First-principles data

BrTeTl3 in C2/m, No. 12 / r2SCAN+rVV10 / mass per unit volume 7.695 g/cm3 / average nearest-neighbor distance 3.235 Å / a 12.14 Å / b lattice parameter 4.499 Å / length of lattice vector c 13.41 Å / conventional unit cell angle β 104.7 °
LaPPd in P-6m2, No. 187 / r²SCAN / mass per unit volume 7.222 g/cm3 / average nearest-neighbor distance 2.701 Å / a 4.262 Å / length of lattice vector c 4.038 Å / Pd-site bond length averaged over the 3 nearest neighbours 2.461 Å
Ag2BiCs in Pmmn, No. 59 / r²SCAN / mass per unit volume 6.685 g/cm3 / average nearest-neighbor distance 3.030 Å / a 4.934 Å / b lattice parameter 7.609 Å / length of lattice vector c 7.379 Å / Ag-site bond length averaged over the 6 nearest neighbours 2.895 Å
HgSiSr in P6_3/mmc, No. 194 / r²SCAN / mass per unit volume 6.678 g/cm3 / average nearest-neighbor distance 2.873 Å / a 4.489 Å / length of lattice vector c 9.015 Å / Hg-site bond length averaged over the 3 nearest neighbours 2.592 Å